Computed values

Task: estimate the HSE06 result for BiInO2 [P6_3/mmc].
Answer: calculated band gap Eg 0.00 eV